PbSe, two-dimensional crystal, under an in-plane biaxial strain of +2% / HSE06 hybrid DFT / ionisation energy 4.89 eV
beta1-NiZn, under uniaxial strain of -3% in the [100] direction / DFT (PBEsol) / near-Fermi-level density of states (DOS, window half-width ≈ 0.2 eV) 0.326 states/eV per atom / total energy per atom referenced to zero strain 4.967 meV per atom / uniaxial stress σ (positive in tension) -4.784 GPa
Hf3Co3GeSi2 (space group P-62m), on the lattice of Ti3Co3GeSi2 / rVV10 / near-Fermi-level density of states (DOS, window half-width ≈ 0.2 eV) 0.602 states/eV per atom
PbZr₃O₄H₆ (space group Fm-3m), P = 12 GPa / r2SCAN+rVV10 / average volume per atom 10.0 Å³ per atom
InGaS₂ (space group P-6m2), P = 0.5 GPa / PBE+D3(BJ) / average volume per atom 23.5 Å³ per atom
BeZn₃Se₄ (space group R3m), same cell size and shape as BeZn₃S₄ / r2SCAN meta-GGA / average electron effective mass 0.37 m_e
AsTaBr₈ (space group P2/m) / r2SCAN+D3(BJ)-ATM / lowest Γ-point phonon frequency excluding acoustic modes (imaginary reported as negative) -71.05 cm^-1
SbVSe4 (space group P-6m2) / DFT-LDA / near-Fermi-level density of states (DOS, window half-width ≈ 0.2 eV) 0.476 states/eV per atom / degree of spin polarisation around E_F -27.19 % / largest local magnetic moment (spin contribution) 1.094 μ_B